| compound | system | method | remark | (+1/-1) charge transition level above the VBM of Al₀.₂₅Ga₀.₇₅N [eV] |
|---|---|---|---|---|
| N vacancy with 2 F atoms added near the interface between Al₂O₃ and Al₀.₂₅Ga₀.₇₅N(0001) | 1.5 Å inside Al₀.₂₅Ga₀.₇₅N from interface 1, Al₂O₃/Al₀.₂₅Ga₀.₇₅N on the (0001) Ga face | r2SCAN | one site in one model; includes a wider rearrangement of the stack; the same calculation in HSE06 missed its lab check | 2.41 |